Crystal	Symmetry	Case	Functional	Remark	Result
trigonal ordered In<sub>0.5</sub>Ga<sub>0.5</sub>Te	P3m1	Tl-for-In substitution (site 1 of 4), 25% Tl	optB88-vdW	-	computed electronic gap between occupied and empty levels 0.152 eV
SnSi8C	P1	neutral Sn interstitial, 30-atom cell	HSE06	-	computed electronic gap between occupied and empty levels 0.035 eV
In7As3Sb4	Cm	neutral In vacancy (site 4 of 7), 42-atom cell	CAM-B3LYP	-	computed electronic gap between occupied and empty levels 0.000 eV
alpha-HgS	-	Si-for-Hg substitution, 1 in 12	HSE06	-	computed electronic gap between occupied and empty levels 0.715 eV
ilmenite-type CdSnO<sub>3</sub>	-	Au-for-Sn substitution, 1 in 8	HSE06	-	computed electronic gap between occupied and empty levels 1.688 eV; total magnetic moment per cell 1 μ_B; maximum site-projected spin moment 0.366 μ_B
rhombohedral Sr<sub>2</sub>CuO<sub>2</sub>At	R-3m	Ni-for-Cu substitution, 1 in 4	HSE06	-	computed electronic gap between occupied and empty levels 2.423 eV; total magnetic moment per cell 1 μ_B; maximum site-projected spin moment 0.938 μ_B
juangodoyite Na<sub>2</sub>CuC<sub>2</sub>O<sub>6</sub>	-	Mn-for-Na substitution, 1 in 8	HSE12s	-	computed electronic gap between occupied and empty levels 1.108 eV; total magnetic moment per cell 8 μ_B; maximum site-projected spin moment 4.489 μ_B
tetragonal magnesium yttrium telluride MgY<sub>2</sub>Te<sub>4</sub>	I4<sub>1</sub>/amd	Bi-for-Te substitution, 1 in 16	HSE06	doubtful: a missing or small moment may come from starting with too little spin, or none	computed electronic gap between occupied and empty levels 0.000 eV
rhombohedral perovskite LaGaO<sub>3</sub>	-	Nd-for-La substitution, 25% Nd	mTASK	-	computed electronic gap between occupied and empty levels 1.528 eV
orthorhombic BaO<sub>8</sub>Cl<sub>2</sub>	Fddd	F-for-O substitution (2-fold site), 1 in 32	DSH	-	computed electronic gap between occupied and empty levels 5.726 eV; total magnetic moment per cell 1 μ_B; maximum site-projected spin moment 0.372 μ_B
CaN6	Fddd	Se substituting for N (3-fold site), 2.08% Se	PBEsol	-	computed electronic gap between occupied and empty levels 0.754 eV
triclinic PbSnSTe	P-1	-	r2SCAN-L	-	computed electronic gap between occupied and empty levels 0.094 eV
tetragonal sodium bismuth titanium oxide NaBiTi<sub>2</sub>O<sub>6</sub>	P4mm	neutral vacancy on the O sublattice (4-fold site), 30-atom cell	HSE06	-	computed electronic gap between occupied and empty levels 1.836 eV
orthorhombic ordered PbS<sub>0.875</sub>Se<sub>0.125</sub>	Cmmm	neutral Pb self-interstitial, 32-atom cell	PBEsol	-	computed electronic gap between occupied and empty levels 0.000 eV
stannite Cu<sub>2</sub>HgGeS<sub>4</sub>	-	vanadium-for-Hg substitution, 1 in 5	HSE06	-	computed electronic gap between occupied and empty levels 0.771 eV; total magnetic moment per cell 3 μ_B; maximum site-projected spin moment 2.533 μ_B
tetragonal ordered Mg<sub>0.25</sub>Zn<sub>0.75</sub>S	I-42m	Cl-for-S substitution, 1 in 16	HSE06	-	computed electronic gap between occupied and empty levels 0.000 eV
orthorhombic CoAsO<sub>4</sub>	Pnc2	Sn-for-As substitution, 1 in 4	PBEsol	-	computed electronic gap between occupied and empty levels 0.000 eV
rhombohedral Al<sub>7</sub>As<sub>5</sub>Sb<sub>2</sub>	R3m	neutral vacancy on the As sublattice (site 3 of 5), 42-atom cell	vdW-DF2	doubtful: the moment doesn't fit the electron count, so bands are partly filled on this k-mesh	computed electronic gap between occupied and empty levels 0.000 eV
monoclinic ordered In<sub>7.5</sub>Ga<sub>4.5</sub>Te<sub>6</sub>Se<sub>5</sub>As	Cm	far pair	B3LYP	doubtful: the moment doesn't fit the electron count, so bands are partly filled on this k-mesh	computed electronic gap between occupied and empty levels 0.000 eV; total magnetic moment per cell 1.5 μ_B; maximum site-projected spin moment 0.186 μ_B
monoclinic SrGeN<sub>2</sub>	P2<sub>1</sub>/c	neutral vacancy on the Sr sublattice, 32-atom cell	ωB97X	-	computed electronic gap between occupied and empty levels 6.473 eV; total magnetic moment per cell 2 μ_B; maximum site-projected spin moment 0.597 μ_B
tetragonal ordered Hg<sub>0.5</sub>Zn<sub>0.5</sub>O	I-42d	Ag-for-Hg substitution, 1 in 8	vdW-DF-C09	-	computed electronic gap between occupied and empty levels 0.000 eV
Ag3AsSe4	Pmn21	W substituting for As, 1 in 4	rev-vdW-DF2	-	computed electronic gap between occupied and empty levels 0.000 eV
cubic titanium ruthenium iron germanide TiRuFeGe	F-43m	neutral vacancy on the Ti sublattice, 32-atom cell	LDA	doubtful: the moment doesn't fit the electron count, so bands are partly filled on this k-mesh	computed electronic gap between occupied and empty levels 0.000 eV
monoclinic magnesium manganese chloride MgMn<sub>2</sub>Cl<sub>6</sub>	C2/m	neutral vacancy on the Cl sublattice (next to 3 Mn), 36-atom cell	DD-r2SCANH	not the ground state	computed electronic gap between occupied and empty levels 3.278 eV; total magnetic moment per cell 39 μ_B; maximum site-projected spin moment 4.657 μ_B
tetragonal ordered Hg<sub>0.5</sub>Zn<sub>0.5</sub>Se	I-42d	Ag-for-Zn substitution, 1 in 8	AM05	-	computed electronic gap between occupied and empty levels 0.000 eV
cubic titanium indium nitride Ti<sub>3</sub>InN	Pm-3m	Zr-for-Ti substitution, 16.7% Zr	r2SCAN+D3(BJ)-ATM	-	computed electronic gap between occupied and empty levels 0.000 eV
SrHfO3	R-3	neutral O vacancy, 30-atom cell	evGW0@r2SCAN	-	computed electronic gap between occupied and empty levels 3.133 eV
Mo2S3Te	P2/m	neutral S vacancy (site 3 of 3), 24-atom cell	LDA	-	computed electronic gap between occupied and empty levels 0.000 eV
cubic La<sub>5</sub>Ru<sub>3</sub>Al<sub>2</sub> intermetallic	I2<sub>1</sub>3	Mn-for-Ru substitution, 1 in 12	HSE06	doubtful	computed electronic gap between occupied and empty levels 0.037 eV; total magnetic moment per cell 3 μ_B
wurtzite GaP	P63mc	Ir substituting for Ga, 1 in 18	HSE06	-	computed electronic gap between occupied and empty levels 0.000 eV
cubic TiMnRhSn intermetallic	F-43m	-	GAM	doubtful: the cells may be in different spin or electronic states, so their differences needn't come from the stated change	computed electronic gap between occupied and empty levels 0.061 eV
rhombohedral ordered Mg<sub>0.25</sub>Hg<sub>0.75</sub>Se<sub>0.25</sub>Te<sub>0.75</sub>	R3m	-	HSE06	-	computed electronic gap between occupied and empty levels 0.164 eV